Computed values

r2SCAN meta-GGA gives the (21-34) facet of rhombohedral Tm6ReO12 [#148] (top layer Tm6ReO12, then Tm6ReO12, from the bulk band edges) (remark: 4f levels left out) an E_vac − E_VBM of 4.2 eV. HSE06 hybrid DFT gives the (100) facet of cubic Zn4P6N12Te [#217] (top layer a half-occupied layer of P, then 2 Zn, from the bulk band edges) an E_vac − E_VBM of 6.9 eV. HSE06 hybrid DFT predicts that the (21-30) surface of ScGaO3 [P63cm] (ending in Ga0.5O (out of ScGaO3) over half a plane of O, ScGa0.5O (out of ScGaO), half a plane of O and ScGaO3, from the bulk band edges) has an E_vac − E_VBM of 7.3 eV. r2SCAN meta-GGA gives the (110) facet of tetragonal Ag2MgSiS4 [#82] (top layer a half-occupied layer of AgMg, then S, from the bulk band edges) an E_vac − E_VBM of 6.4 eV. HSE06 hybrid DFT predicts that the (011) surface of MgSn2F6 [P21/c] (ending in F over F and Sn, from the bulk band edges) has an E_vac − E_VBM of 6.8 eV. HSE06 hybrid DFT gives the (102) facet of tetragonal AgTaF6 [#132] (top layer F, then F and F, from the bulk band edges) an E_vac − E_VBM of 9.0 eV. r²SCAN+rVV10 gives the (110) facet of orthorhombic Ge4TeSe3 [#31] (top layer GeSe, then Ge, from the bulk band edges) an E_vac − E_VBM of 4.7 eV. HSE06 hybrid DFT gives the (101) surface of CaMoO4 [I41/amd] (ending in Ca over 2 O, from the bulk band edges) an E_vac − E_VBM of 7.4 eV.